Mg4N2S [Fd-3m] was studied in hybrid DFT (HSE06), where its theoretical least direct gap equals 3.33 eV.

Within hybrid DFT (HSE06), TiSi5O12 [C2] is found to have a theoretical least direct gap of 6.45 eV.

Ba2TaSbO6 [R3] was studied in hybrid DFT (HSE06), where its theoretical least direct gap equals 4.09 eV, its theoretical band gap with spin-orbit coupling equals 3.52 eV, its density equals 6.80 g/cm³ and its energy above competing phases equals 116 meV/atom.

yttrium gallium oxide (YGaO3) [Pnma] was studied in HSE06 with spin-orbit coupling, where its excess of the least direct gap over the band gap by HSE06 with spin-orbit coupling equals 0.12 eV and its narrowing of HSE06's band gap by spin-orbit coupling equals 0.00 eV.

Cs3Al2H3F6 [R-3c] was studied in r²SCAN+rVV10, where its magnetic moment equals 0.0 μB/atom.

Within DFT (r2SCAN), potassium tungsten nitride (KW19N30) [Amm2] is found to have a density of 11.14 g/cm³, an energy above competing phases of 111 meV/atom, a cohesive energy of 6.37 eV/atom and a states at Fermi level of 0.22 per eV per atom.

Within DFT (r2SCAN), Sc2RuAl3 intermetallic [P63/mmc] (remark: the magnetic order is undecided) is found to have a largest atomic moment of 0.13 μB, a magnetisation of 0.05 T, a size of the spin polarisation at Fermi level of 21 % and a lead of parallel spins over the best other order of 1 meV per magnetic atom.

Within DFT (r2SCAN), the (221) facet of cobalt iron silicide (Co2FeSi) [Cmcm] is found to have a surface energy of 2.2 J/m2.

KThPt4 intermetallic [R32] was studied in DFT (r2SCAN), where its share of the equilibrium shape on {100} equals 20 %.

beryllium aluminum oxide (BeAl2O4) [P-3m1] was studied in hybrid DFT (HSE06), where its theoretical band gap equals 8.4 eV. Measurements on BeAl2O4 (Pnma) find a band gap of 9.0 eV (approximate value).

Within hybrid DFT (HSE06), zinc niobium sulfide (ZnNb5S12) [P2/c] is found to have a theoretical band gap of 0.5 eV.

SrB4O7 [Pmn21] was studied in DFT (r2SCAN), where its density equals 4.01 g/cm³, its energy above competing phases equals -24 meV/atom and its cohesive energy equals 6.69 eV/atom. Experimentally, it has a density of 4.01 g/cm³ (orthorhombic, single crystal).

Within DFT (r2SCAN), praseodymium palladium oxide (Pr2PdO4) [I4/mmm] (remark: 4f moments left out) is found to have a magnetic moment of 0.0 μB/atom.

A neutral vacant O site in lithium silver tungsten oxide (LiAg3W2O8) [Pnnm] (O-rich) was studied in r²SCAN+U, where its formation energy equals 3.9 eV.

Within DFT (r2SCAN), niobium carbide (Nb2C) [Fd-3m] is found to have a formation energy of -0.5 eV/atom. As measured, Nb2C (cph metal sublattice) has a formation enthalpy of -195 kJ/mol (298 K).

Li7Pt2Ag9Sn6 intermetallic [P3m1] was studied in DFT (r2SCAN), where its shear modulus equals 22 GPa and its Young's modulus equals 59 GPa.

Within G0W0@r²SCAN (with r²SCAN's spin-orbit coupling added), CdZnInAlAs2S2 [P21] is found to have a theoretical least direct gap by G0W0 with spin-orbit coupling of 2.16 eV and a theoretical excess of the least direct gap over the band gap by G0W0 with spin-orbit coupling of 0.00 eV.

Within DFT (r2SCAN), the (010) surface of ZrCu [Cmcm] is found to have a surface energy of 1.6 J/m2.

Within DFT (r2SCAN), RbSbTeO6 [P-31c] is found to have a shear modulus of 28 GPa and a Young's modulus of 72 GPa.

Within hybrid DFT (HSE06), ordered Sc0.25Ga0.75N [Pmn21] is found to have a theoretical least direct gap of 3.79 eV and a theoretical band gap with spin-orbit coupling of 3.79 eV.

Within r²SCAN+rVV10, the (0001) facet of lithium calcium arsenide (Li4CaAs2) [R-3m] is found to have a surface energy of 0.6 J/m2.

Within DFT (r2SCAN), lanthanum gallium germanide (La6Ga2Ge) [P-62m] is found to have a bulk modulus of 43 GPa.

Within DFT (r2SCAN), interstitial H in alpha-MnS [Fm-3m] is found to have a binding energy of one added H atom of -1.94 eV, a volume that one added H atom takes up of 5.6 Å³ and a change of the cell's net moment with one H atom added of 1 μB.

Within BEEF-vdW against the same mixture relaxed again, Ca3Pd12Ag [Im-3m] (compare: mixture) is found to have an energy in BEEF-vdW above the mixture of its competing phases of 21 meV per atom.